Calculated properties

- Tl5F3Br2 [#12], (010)-oriented surface, slab thickness = 6.4 Å: r2SCAN surface formation energy 0.2 J/m2
- antimony triselenide [#11], (010)-oriented surface, slab thickness = 6.0 Å: PBEsol surface formation energy 0.4 J/m2
- calcium hexafluorotitanate [#225], (001)-oriented surface, slab thickness = 12.3 Å: PET-MAD-S 1.6 (machine-learned potential) surface formation energy 0.4 J/m2
- ordered In0.75Ga0.25P [#121], (100)-oriented surface, slab thickness = 11.5 Å: MS-PBEl (remark: doubtful: it includes the strain energy of another functional's geometry) surface formation energy 0.9 J/m2
- V-W compound V3W [#225], (110)-oriented surface, slab thickness = 4.3 Å: HSE06 (remark: doubtful: it includes the strain energy of another functional's geometry) surface formation energy 3.0 J/m2
- ordered PbS0.25Se0.5Te0.25 [#123], (110)-oriented surface, slab thickness = 15.4 Å: r2SCAN (remark: doubtful) surface formation energy 0.1 J/m2
- MoCo2Al [Fm-3m], (110) surface, 8.2 Å film: PBEsol surface formation energy 2.2 J/m2
- Y-Ni-Al compound YNiAl3 [#62], (010)-oriented surface, slab thickness = 8.0 Å: LDA (remark: doubtful: it includes the strain energy of another functional's geometry) surface formation energy 1.8 J/m2
- Ga3As2Sb [#36], (110)-oriented surface, slab thickness = 4.0 Å: PBEsol surface formation energy 0.5 J/m2
- zirconium cobalt silicide (ZrCoSi) [#129], (100)-oriented surface, slab thickness = 16.7 Å: PBEsol surface formation energy 2.5 J/m2
- Ga4NP2Sb [#156], (11-20)-oriented surface, slab thickness = 3.8 Å: SOGGA (remark: doubtful: it includes the strain energy of another functional's geometry) surface formation energy 0.3 J/m2
- ordered In0.4Ga0.6As0.6Sb0.4 [#44], (100)-oriented surface, slab thickness = 4.2 Å: LDA (remark: doubtful: it includes the strain energy of another functional's geometry) surface formation energy 0.5 J/m2
- rubidium thallium sulfide (RbTlS) [#156], (11-20)-oriented surface, slab thickness = 4.3 Å: r2SCAN+D3(BJ)-ATM surface formation energy 0.3 J/m2
- Nb5Mo4 [P-3m1], (10-10) surface, 7.8 Å film: PBEsol surface formation energy 3.1 J/m2
- Sc7Ge2Te2 [Imm2], (010) surface, 20.6 Å film: r2SCAN surface formation energy 1.5 J/m2
- NaCaClBr2 [#63], (100)-oriented surface, slab thickness = 8.2 Å: PBEsol surface formation energy 0.4 J/m2
- LaCoBN [P4/nmm], (100) surface, 5.5 Å film: HSE06 (remark: doubtful: it includes the strain energy of another functional's geometry) surface formation energy 2.0 J/m2
- silver indium antimonide (AgIn5Sb) [#107], (100)-oriented surface, slab thickness = 6.6 Å: PET-OMat-S (machine-learned potential) (remark: doubtful: the cells may differ in a second way, such as a distortion that only some of them made, so their differences needn't come from the stated change) surface formation energy 0.3 J/m2
- chromium aluminum fluoride (CrAlF6) [#148], (11-20)-oriented surface, slab thickness = 12.4 Å: r2SCAN+rVV10 (remark: doubtful: it includes the strain energy of another functional's geometry) surface formation energy 1.2 J/m2
- SrMgZn [P-6m2], (11-20) surface, 12.0 Å film: PBEsol surface formation energy 0.7 J/m2
- Li-Zr-Pt-Ga compound LiZrPtGa [#216], (110)-oriented surface, slab thickness = 6.7 Å: PET-OMAD-S+D3(BJ) (machine-learned potential) surface formation energy 2.3 J/m2
- Na3BrI2 [#139], (110)-oriented surface, slab thickness = 15.7 Å: HSE06 surface formation energy 0.1 J/m2
- CaVGe3 [P63/mmc], (10-10) surface, 21.3 Å film: HSE06 (remark: doubtful: it includes the strain energy of another functional's geometry) surface formation energy 0.9 J/m2
- nickel silver sulfide (Ni4AgS8) [#216], (001)-oriented surface, slab thickness = 4.8 Å: PET-OMat-S (machine-learned potential) surface formation energy 0.3 J/m2
- CdInSbSe [#160], (11-20)-oriented surface, slab thickness = 13.4 Å: LAK (remark: doubtful: it includes the strain energy of another functional's geometry) surface formation energy 0.4 J/m2
- platinum phosphide (Pt5P2) [#15], (001)-oriented surface, slab thickness = 11.0 Å: TM (remark: doubtful: it includes the strain energy of another functional's geometry) surface formation energy 2.0 J/m2
- Ti-In-Sn compound Ti5In2Sn [#139], (100)-oriented surface, slab thickness = 4.1 Å: LDA (remark: doubtful: it includes the strain energy of another functional's geometry) surface formation energy 1.7 J/m2
- Rb-Au-Sn compound Rb3AuSn4 [#59], (100)-oriented surface, slab thickness = 14.1 Å: PBEsol surface formation energy 0.2 J/m2
- Mg-Sc-In compound MgSc3In2 [#123], (110)-oriented surface, slab thickness = 7.5 Å: SCAN+rVV10 (remark: doubtful: it includes the strain energy of another functional's geometry) surface formation energy 1.3 J/m2
- lithium thallium gallium fluoride (LiTl2GaF6) [#164], (11-20)-oriented surface, slab thickness = 8.8 Å: HSEsol (remark: doubtful: it includes the strain energy of another functional's geometry) surface formation energy 0.1 J/m2
- titanium molybdenum ruthenium nitride (TiMo2RuN4) [#164], (11-20)-oriented surface, slab thickness = 7.1 Å: PET-MAD-S 1.6 (machine-learned potential) surface formation energy 2.4 J/m2
- La-Y-Ga compound La4YGa5 [#123], (110)-oriented surface, slab thickness = 10.3 Å: HSE06 (remark: doubtful: it includes the strain energy of another functional's geometry) surface formation energy 0.9 J/m2